hybrid DFT (HSE06) run on CoCuSr2N2 in Pmmm finished: theoretical lowest direct bandgap = 0.88 eV
DFT (r2SCAN) run on InK2Sb in Pbcm finished: density = 3.66 g cm⁻³, decomposition energy ΔE_d (compound minus competing phases) = 14 meV/atom, cohesive energy per atom = 2.18 eV atom⁻¹, electronic DOS g(E_F) = 0.07 per eV per atom